When the reaction MoF6 → MoF5* + F* on TiN(111), with a full layer of NH in the places of the next N (0.93 nm² cell, gas at 10 Pa) is calculated with transition-state theory on r²SCAN+rVV10 (remark: this method missed its lab check on sticking probabilities; a structure isn't fully relaxed; crowded by its periodic images; the adsorbed molecule is an ion), the activation energy for reaction out of the adsorbed state from the Arrhenius equation at 250 °C is 1.13 eV, the log10 A (s⁻¹), reaction from the adsorbed state, 250 °C is 9.6, the log k (base 10, k in s⁻¹) for the surface reaction from the adsorbed state at 250 °C is -1.3 and the log₁₀ of the forward reaction rate per surface site (s⁻¹) at 250 °C, back reaction ignored is -1.3.
We ran transition-state theory on optB88-vdW//r²SCAN+rVV10 on the reaction HfCpCl3 → Hf(C5H5)Cl2* + Cl* (HfCpCl3 = trichloro(cyclopentadienyl)hafnium) on bare Co(0001) (0.84 nm² cell, gas at 10 Pa) (remark: r2SCAN+rVV10 missed its lab check on sticking probabilities) and found that its activation energy for reaction out of the adsorbed state from the Arrhenius equation at 250 °C is 0.00 eV, its log k (base 10, k in s⁻¹) for the surface reaction from the adsorbed state at 250 °C is 12.4, its lg(k_rev/s⁻¹), T = 250 °C is 9.8 and its log₁₀ of the forward reaction rate per surface site (s⁻¹) at 250 °C, back reaction ignored is 4.1.
When the reaction [C6H5FN]* + HfCl4 → Cl* + [C6H5FN]HfCl3 at a full inhibitor layer of FC6H4NH2 (bound by FC6H4NH2 → C6H5NF* + ½ H2; 5.4 per nm²), less one molecule per cell, on bare Cu(111) surface (A = 1.48 nm², P = 10 Pa) is calculated with transition-state theory on optB88-vdW//r²SCAN+rVV10 (remark: not checked against measurements; a lower path may exist; from a constrained structure, not a true saddle; the top may be a constrained point on the way into the layer; with estimated vibrations), the activation energy for reaction out of the adsorbed state from the Arrhenius equation at 250 °C is 1.57 eV, the log k (base 10, k in s⁻¹) for the surface reaction from the adsorbed state at 250 °C is -1.7 and the log10 of the reaction probability at 250 °C is -13.9.
When the reaction MoCl5 → MoCl4* + Cl* at a full inhibitor layer of (dimethylamino)trimethylsilane (bound by SiMe3(NMe2) → SiC3H9* + C2H6N*; 1.1 per nm²), less one molecule per cell, on (0001)-oriented Ru with a (2×2) superstructure of hcp-bound O (one O per four surface Ru atoms) (A = 1.76 nm², P = 10 Pa) is calculated with transition-state theory on optB88-vdW//r²SCAN+rVV10 (remark: not checked against measurements; an unconfirmed saddle; other bonds change too; with estimated vibrations), the activation energy for reaction out of the adsorbed state from the Arrhenius equation at 400 °C is 0.49 eV, the log k (base 10, k in s⁻¹) for the surface reaction from the adsorbed state at 400 °C is 9.6, the lg(k_rev/s⁻¹), T = 400 °C is 7.8 and the log₁₀ of the forward reaction rate per surface site (s⁻¹) at 400 °C, back reaction ignored is 4.1.
When the reaction O-H* + Ru(EtCp)2 → O-Ru(EtCp)* + EtCpH (Ru(EtCp)2 = bis(ethylcyclopentadienyl)ruthenium) on aminated m-HfO2(001) with 3.8 bridging NH2/nm² and 3.8 bridging OH/nm² (A = 1.06 nm², P = 10 Pa) is calculated with transition-state theory on r²SCAN+rVV10 (remark: this method missed its lab check on sticking probabilities; a higher saddle may lie on the way; crowded by its periodic images; the slab has a lower form), the activation energy for reaction out of the adsorbed state from the Arrhenius equation at 250 °C is 2.22 eV, the log10 A (s⁻¹), reaction from the adsorbed state, 250 °C is 13.2, the log k (base 10, k in s⁻¹) for the surface reaction from the adsorbed state at 250 °C is -8.2, the lg(k_rev/s⁻¹), T = 250 °C is 6.8 and the log10 of the reaction probability at 250 °C is -17.6.
When the reaction [C7H5O2]* + Ru(tmm)(CO)3 → [C7H5O2]Ru(tmm)(CO)2* + CO (Ru(tmm)(CO)3 = tricarbonyl(trimethylenemethane)ruthenium) at a full inhibitor layer of benzoic acid (bound by PhCOOH + OH* → C7H5O2* + H2O; 3.4 per nm²), less one molecule per cell, on amorphous SiO2 with 4.1 OH per 100 Å² of surface (A = 1.45 nm², P = 10 Pa) is calculated with transition-state theory on r²SCAN+rVV10 (remark: not checked against measurements; an unconfirmed saddle; one patch of a glass that a learned potential made; the slab has a lower form; with estimated vibrations), the activation energy for reaction out of the adsorbed state from the Arrhenius equation at 250 °C is 1.79 eV, the log10 A (s⁻¹), reaction from the adsorbed state, 250 °C is 14.1, the log k (base 10, k in s⁻¹) for the surface reaction from the adsorbed state at 250 °C is -3.1, the lg(k_rev/s⁻¹), T = 250 °C is 8.7 and the log10 of the reaction probability at 250 °C is -13.9.
When the reaction MoO2(acac)2 → C10H13MoO6* + H* (by C-H scission; MoO2(acac)2 = bis(acetylacetonato)dioxomolybdenum) at a full inhibitor layer of (dimethylamino)trimethylsilane (bound by SiMe3(NMe2) → SiC5H14N* + ½ H2; 2.0 per nm²), less one molecule per cell, on bare W(110) surface (A = 1.48 nm², P = 10 Pa) is calculated with transition-state theory on optB88-vdW//r²SCAN+rVV10 (remark: not checked against measurements; with estimated vibrations), the activation energy for reaction out of the adsorbed state from the Arrhenius equation at 250 °C is 0.30 eV, the log k (base 10, k in s⁻¹) for the surface reaction from the adsorbed state at 250 °C is 10.2, the lg(k_rev/s⁻¹), T = 250 °C is 5.8 and the log10 of the reaction probability at 250 °C is 0.0.
When the reaction Ru(dmpd)* + H2 → RuH* + Hdmpd on β-Si3N4(0001) with 6.0 OH and 6.0 NH per nm², carrying the product of O-H* + Ru(dmpd)2 → O-Ru(dmpd)* + Hdmpd (1.50 nm² cell, gas at 10 Pa) is calculated with transition-state theory on optB88-vdW//r²SCAN+rVV10 (remark: not checked against measurements; a spin crossing wasn't calculated; the precursor's own reaction is doubtful; the saddle may be that of another motion; the slab has a lower form), the activation energy for reaction out of the adsorbed state from the Arrhenius equation at 250 °C is 0.31 eV, the log k (base 10, k in s⁻¹) for the surface reaction from the adsorbed state at 250 °C is 10.9, the lg(k_rev/s⁻¹), T = 250 °C is 12.3 and the log₁₀ of the forward reaction rate per surface site (s⁻¹) at 250 °C, back reaction ignored is 1.2.
We ran transition-state theory on HSE06-D3(BJ)//r²SCAN+rVV10 on the reaction O-H* + Ru(EtCp)2 → O-Ru(EtCp)* + EtCpH (Ru(EtCp)2 = bis(ethylcyclopentadienyl)ruthenium) at a full inhibitor layer of aniline (bound by aniline + OH* → C6H6N* + H2O; 2.7 per nm²), less one molecule per cell, on amorphous MoO3 with an OH density of 4.1 nm⁻², as a model of native Mo oxide (A = 1.46 nm², P = 10 Pa) (remark: not checked against measurements; an unconfirmed saddle; one patch of a glass that a learned potential made; with estimated vibrations) and found that its activation energy for reaction out of the adsorbed state from the Arrhenius equation at 250 °C is 0.63 eV, its log k (base 10, k in s⁻¹) for the surface reaction from the adsorbed state at 250 °C is 6.9 and its log10 of the reaction probability at 250 °C is -13.8.
We ran transition-state theory on HSE06-D3(BJ)//r²SCAN+rVV10 on the reaction [C2H5O]* + MoCl5 → Cl* + [C2H5O]MoCl4 at a full inhibitor layer of ethanol (bound by EtOH + OH* → C2H5O* + H2O; 4.5 per nm²) on hydroxylated monoclinic ZrO2(-111), with 4.5 bridging OH per nm² (1.33 nm² cell, gas at 10 Pa) (remark: not checked against measurements; from a constrained structure, not a true saddle; the top may be a constrained point on the way into the layer; with estimated vibrations) and found that its activation energy for reaction out of the adsorbed state from the Arrhenius equation at 400 °C is 0.18 eV, its log k (base 10, k in s⁻¹) for the surface reaction from the adsorbed state at 400 °C is 10.7 and its log10 of the reaction probability at 400 °C is -1.0.
When the reaction Ru(chd)(CO)2* + H2 → Ru(chd)(CO)2(H2) (which leaves the surface) on AlN(0001), with NH2 on three in four of the top Al atoms and NH3 on the rest, carrying the product of Ru(chd)(CO)3 → Ru(chd)(CO)2* + CO (1.00 nm² cell, gas at 10 Pa) is calculated with transition-state theory on HSE06-D3(BJ)//r²SCAN+rVV10 (remark: not checked against measurements; a barrierless path may exist; the polar slab has an unscreened field; the surface rearranged as it relaxed), the activation energy for reaction out of the adsorbed state from the Arrhenius equation at 250 °C is 0.43 eV, the log k (base 10, k in s⁻¹) for the surface reaction from the adsorbed state at 250 °C is 11.3, the lg(k_rev/s⁻¹), T = 250 °C is 12.4 and the log10 of the reaction probability at 250 °C is -2.7.
When the reaction Ru(dmbd)(CO)3 → Ru(dmbd)(CO)2* + CO* (Ru(dmbd)(CO)3 = tricarbonyl(2,3-dimethylbutadiene)ruthenium) on clean NiAl(110) surface (A = 0.92 nm², P = 10 Pa) is calculated with transition-state theory on r²SCAN+rVV10 (remark: this method missed its lab check on sticking probabilities; a higher saddle may lie on the way; the adsorbed molecule has a nearly broken bond), the activation energy for reaction out of the adsorbed state from the Arrhenius equation at 250 °C is 0.00 eV, the log10 A (s⁻¹), reaction from the adsorbed state, 250 °C is 12.5, the log k (base 10, k in s⁻¹) for the surface reaction from the adsorbed state at 250 °C is 12.5 and the log₁₀ of the forward reaction rate per surface site (s⁻¹) at 250 °C, back reaction ignored is 4.1.